DFT results

| compound | case | method | remark | Fermi contact term of the ¹¹⁹Sn hyperfine interaction [MHz] | anisotropic ¹¹⁹Sn hyperfine coupling constant b (A∥ = a + 2b) [MHz] |
|---|---|---|---|---|---|
| tetragonal rutile tin dioxide | In-for-Sn substitution paired with a H interstitial defect, charge +1, spin 1/2, about C1 symmetry, nucleus: Sn with 6 O at 2.05 to 2.08 Å, 4.8 Å from the atom with the most spin | r2SCAN on HSE06 geometries | the isotropic part lacks core polarization | 25.5 | -0.43 |